Formula & Symmetry & Theory & Result & experiment \\
\hline
Ba2Ca4Rh & I4/mmm & r2SCAN & saturation magnetisation μ_0M_s 0.037 T; Fermi-level spin polarization -25 % & - \\
Ca2MgRuO6 & P21/c & r2SCAN & saturation magnetisation μ_0M_s 0.21 T; Fermi-level spin polarization 100 % & - \\
MnPt6Ga & P4/mmm & r2SCAN & saturation magnetisation μ_0M_s 0.47 T; Fermi-level spin polarization 19 % & - \\
monoclinic Li$_{2}$V$_{2}$(PO$_{4}$)$_{3}$ & - & r2SCAN+U & saturation magnetisation μ_0M_s 0.16 T & - \\
WNi6Rh2 & C2/m & r2SCAN & saturation magnetisation μ_0M_s 0.37 T; Fermi-level spin polarization -39 % & - \\
Ba$_{2}$AlGe & Amm2 & r2SCAN & saturation magnetisation μ_0M_s 0.063 T; Fermi-level spin polarization -11 % & - \\
Fe$_{3}$Al & I4/mmm & r2SCAN & saturation magnetisation μ_0M_s 1.78 T; Fermi-level spin polarization -28 % & Fe3Al (Fm-3m): saturation magnetisation = 1.1 T (293 K) \\
Cs$_{2}$NbCl$_{2}$F$_{4}$ & C2/m & r2SCAN+rVV10 & saturation magnetisation μ_0M_s 0.056 T & - \\
KNiInF$_{6}$ & P-31c & r2SCAN+U & saturation magnetisation μ_0M_s 0.16 T & - \\
V$_{4}$Mo$_{4}$Cr & I4/mmm & r2SCAN & saturation magnetisation μ_0M_s 0.002 T; Fermi-level spin polarization 10 % & - \\
Cs$_{12}$O$_{3}$Cl$_{5}$ & P-62m & r2SCAN+rVV10 & saturation magnetisation μ_0M_s 0.012 T; Fermi-level spin polarization 53 % & - \\
Sc$_{2}$Ni$_{7}$ & P6$_{3}$/mmc & r2SCAN & saturation magnetisation μ_0M_s 0.18 T; Fermi-level spin polarization -40 % & - \\
Ti$_{6}$Mn$_{5}$Ir & Immm & r2SCAN & saturation magnetisation μ_0M_s 0.23 T; Fermi-level spin polarization -76 % & - \\
Sr4NiCoFe2O12 & Cm & r2SCAN+U & saturation magnetisation μ_0M_s 0.57 T; Fermi-level spin polarization 30 % & - \\
Ra$_{2}$FeNpO$_{6}$ & I4/mmm & r2SCAN+U & saturation magnetisation μ_0M_s 0.38 T & - \\
Y$_{6}$Co$_{2}$Au & Immm & r2SCAN & saturation magnetisation μ_0M_s 0.020 T; Fermi-level spin polarization 11 % & - \\
MnPd$_{14}$Cu & P4/mmm & r2SCAN & saturation magnetisation μ_0M_s 0.41 T; Fermi-level spin polarization -28 % & - \\
Cs$_{2}$CeU$_{2}$Se$_{6}$ & C2/m & r2SCAN+rVV10 & saturation magnetisation μ_0M_s 0.17 T & - \\
TiFe$_{7}$ & Im-3m & r2SCAN & saturation magnetisation μ_0M_s 1.87 T; Fermi-level spin polarization -58 % & - \\
V$_{5}$Mn$_{4}$Ir & P4/mmm & r2SCAN & saturation magnetisation μ_0M_s 0.006 T; Fermi-level spin polarization 1 % & - \\
TiCr$_{5}$Ga$_{2}$ & P-4m2 & r2SCAN & saturation magnetisation μ_0M_s 0.12 T; Fermi-level spin polarization -39 % & - \\
Zr$_{3}$Mn$_{8}$Al & Cm & r2SCAN & saturation magnetisation μ_0M_s 0.007 T; Fermi-level spin polarization -4 % & - \\
RbCuPa$_{2}$S$_{5}$ & I4/mcm & r2SCAN & saturation magnetisation μ_0M_s 0.12 T; Fermi-level spin polarization 88 % & - \\
US4I & P-1 & r2SCAN+rVV10 & saturation magnetisation μ_0M_s 0.077 T; Fermi-level spin polarization 66 % & - \\
CoRh$_{4}$Zn$_{2}$Ge & P4/mmm & r2SCAN & saturation magnetisation μ_0M_s 0.37 T; Fermi-level spin polarization -26 % & - \\
RbEuAsS$_{3}$ & P2$_{1}$/c & r2SCAN+rVV10 & saturation magnetisation μ_0M_s 0.52 T & - \\
Y$_{2}$Bi & I4/mmm & r2SCAN+rVV10 & saturation magnetisation μ_0M_s 0.16 T; Fermi-level spin polarization -7 % & - \\
MnF$_{3}$ & C2/c & r2SCAN+U & saturation magnetisation μ_0M_s 0.92 T & - \\
ScZrCoRh & F-43m & r2SCAN & saturation magnetisation μ_0M_s 0.18 T; Fermi-level spin polarization 72 % & - \\
Na2CaLaF8 & Pmmm & r2SCAN & saturation magnetisation μ_0M_s 0.069 T; Fermi-level spin polarization -99 % & - \\
RaCe$_{2}$Mn$_{2}$O$_{7}$ & I4/mmm & r2SCAN+U & saturation magnetisation μ_0M_s 0.71 T; Fermi-level spin polarization 100 % & - \\
SnVO4 & Cmmm & r2SCAN+U & saturation magnetisation μ_0M_s 0.18 T & - \\